Compound & Symmetry & Case & Method & Remark & Result \\
\hline
LaZn5 & P6/mmm & r2SCAN structure & HSE06 + Boltzmann transport with a constant relaxation time & the same calculation in r2SCAN missed its lab check on Hall coefficients for a constant mean free path & ordinary Hall coefficient for B ∥ a and ω_cτ ≪ 1 at 295 K (R_H < 0 for electrons) 4.12 ×10⁻¹⁰ m³/C; weak-field ordinary Hall constant at 295 K for a c-axis field (positive if hole-like) 10.7 ×10⁻¹⁰ m³/C; ordinary Hall effect (OHE) coefficient averaged over orientations at 295 K (weak field, negative for electrons) 6.30 ×10⁻¹⁰ m³/C \\
Ca2 Ge1 Pd3 & No. 166 & relaxed using the r2SCAN functional & r2SCAN + Boltzmann transport with a constant mean free path & this method missed its lab check; a component's sign depends on the scattering that is assumed; the bands' parts of the mean Hall coefficient nearly cancel, so unequal scattering could change even its sign & ordinary Hall coefficient for B ∥ a and ω_cτ ≪ 1 at 295 K (R_H < 0 for electrons) -3.82 ×10⁻¹⁰ m³/C; weak-field ordinary Hall constant at 295 K for a c-axis field (positive if hole-like) 0.713 ×10⁻¹⁰ m³/C; ordinary Hall effect (OHE) coefficient averaged over orientations at 295 K (weak field, negative for electrons) -2.31 ×10⁻¹⁰ m³/C \\
Pd13Ga5 & C2/m & r2SCAN structure, axes b < c < a & PBEsol + Boltzmann transport with a constant relaxation time & the same calculation in r2SCAN missed its lab check on Hall coefficients for a constant mean free path & ordinary Hall effect (OHE) coefficient averaged over orientations at 295 K (weak field, negative for electrons) -2.35 ×10⁻¹⁰ m³/C \\
titanium phosphide & No. 194 & relaxed using the r2SCAN functional & PBEsol + Boltzmann transport with a constant mean free path & the same calculation in r2SCAN missed its lab check; the mean Hall coefficient's sign depends on the scattering that is assumed & ordinary Hall coefficient for B ∥ a and ω_cτ ≪ 1 at 295 K (R_H < 0 for electrons) 0.301 ×10⁻¹⁰ m³/C; weak-field ordinary Hall constant at 295 K for a c-axis field (positive if hole-like) -4.31 ×10⁻¹⁰ m³/C; ordinary Hall effect (OHE) coefficient averaged over orientations at 295 K (weak field, negative for electrons) -1.24 ×10⁻¹⁰ m³/C \\
Au2 La1 & No. 191 & relaxed using the r2SCAN functional & r2SCAN + SOC + Boltzmann transport with a constant relaxation time & the same calculation in r2SCAN missed its lab check on Hall coefficients for a constant mean free path; the lattice has imaginary phonons at 295 K in one or more functionals & ordinary Hall coefficient for B ∥ a and ω_cτ ≪ 1 at 295 K (R_H < 0 for electrons) 2.72 ×10⁻¹⁰ m³/C; weak-field ordinary Hall constant at 295 K for a c-axis field (positive if hole-like) 1.26 ×10⁻¹⁰ m³/C; ordinary Hall effect (OHE) coefficient averaged over orientations at 295 K (weak field, negative for electrons) 2.23 ×10⁻¹⁰ m³/C \\
Chevrel-phase YMo6S8 & No. 148 & relaxed using the r2SCAN functional & PBEsol + Boltzmann transport with a constant mean free path & the same calculation in r2SCAN missed its lab check; so anisotropic that a polycrystal's value can lie far from the mean & ordinary Hall coefficient for B ∥ a and ω_cτ ≪ 1 at 295 K (R_H < 0 for electrons) 10.1 ×10⁻¹⁰ m³/C; weak-field ordinary Hall constant at 295 K for a c-axis field (positive if hole-like) 35.4 ×10⁻¹⁰ m³/C; ordinary Hall effect (OHE) coefficient averaged over orientations at 295 K (weak field, negative for electrons) 18.5 ×10⁻¹⁰ m³/C \\
N1 Ni2 W3 & No. 213 & relaxed using the r2SCAN functional & r2SCAN + Boltzmann transport with a constant relaxation time & this method missed its lab check on Hall coefficients for a constant mean free path & ordinary Hall coefficient for ω_cτ ≪ 1 at 295 K (R_H < 0 for electrons) 4.46 ×10⁻¹⁰ m³/C \\
Ir3 Si5 Y2 & No. 72 & r2SCAN-relaxed structure, c < a < b & r2SCAN + Boltzmann transport with a constant relaxation time & this method missed its lab check on Hall coefficients for a constant mean free path & ordinary Hall coefficient for B ∥ a and ω_cτ ≪ 1 at 295 K (R_H < 0 for electrons) 5.40 ×10⁻¹⁰ m³/C; low-field Hall coefficient R_0 for H ∥ b at T = 295 K -4.71 ×10⁻¹⁰ m³/C; weak-field ordinary Hall constant at 295 K for a c-axis field (positive if hole-like) 8.06 ×10⁻¹⁰ m³/C; ordinary Hall effect (OHE) coefficient averaged over orientations at 295 K (weak field, negative for electrons) 2.92 ×10⁻¹⁰ m³/C \\
Zr3Rh5 & Cmcm & r2SCAN structure, axes b < c < a & LAK + Boltzmann transport with a constant mean free path & the same calculation in r2SCAN missed its lab check; a component's sign depends on the scattering that is assumed & ordinary Hall coefficient for B ∥ a and ω_cτ ≪ 1 at 295 K (R_H < 0 for electrons) -0.249 ×10⁻¹⁰ m³/C; low-field Hall coefficient R_0 for H ∥ b at T = 295 K 0.327 ×10⁻¹⁰ m³/C; weak-field ordinary Hall constant at 295 K for a c-axis field (positive if hole-like) 1.13 ×10⁻¹⁰ m³/C; ordinary Hall effect (OHE) coefficient averaged over orientations at 295 K (weak field, negative for electrons) 0.403 ×10⁻¹⁰ m³/C \\
cubic Laves phase LaIr2 & - & relaxed using the r2SCAN functional & r2SCAN + SOC + Boltzmann transport with a constant relaxation time & the same calculation in r2SCAN missed its lab check on Hall coefficients for a constant mean free path & ordinary Hall coefficient for ω_cτ ≪ 1 at 295 K (R_H < 0 for electrons) -11.7 ×10⁻¹⁰ m³/C \\
P2 Sc3 & No. 62 & at the r2SCAN equilibrium geometry, lattice constants ordered b < a < c & r2SCAN + Boltzmann transport with a constant relaxation time & this method missed its lab check on Hall coefficients for a constant mean free path; the mean Hall coefficient's sign depends on the scattering that is assumed; so anisotropic that a polycrystal's value can lie far from the mean & ordinary Hall coefficient for B ∥ a and ω_cτ ≪ 1 at 295 K (R_H < 0 for electrons) 0.208 ×10⁻¹⁰ m³/C; low-field Hall coefficient R_0 for H ∥ b at T = 295 K 3.38 ×10⁻¹⁰ m³/C; weak-field ordinary Hall constant at 295 K for a c-axis field (positive if hole-like) -1.53 ×10⁻¹⁰ m³/C; ordinary Hall effect (OHE) coefficient averaged over orientations at 295 K (weak field, negative for electrons) 0.689 ×10⁻¹⁰ m³/C \\
Ge6 Mg1 Ni6 & No. 191 & relaxed using the r2SCAN functional & PBEsol + Boltzmann transport with a constant relaxation time & the same calculation in r2SCAN missed its lab check on Hall coefficients for a constant mean free path; so anisotropic that a polycrystal's value can lie far from the mean & ordinary Hall coefficient for B ∥ a and ω_cτ ≪ 1 at 295 K (R_H < 0 for electrons) -3.17 ×10⁻¹⁰ m³/C; weak-field ordinary Hall constant at 295 K for a c-axis field (positive if hole-like) -5.29 ×10⁻¹⁰ m³/C; ordinary Hall effect (OHE) coefficient averaged over orientations at 295 K (weak field, negative for electrons) -3.87 ×10⁻¹⁰ m³/C \\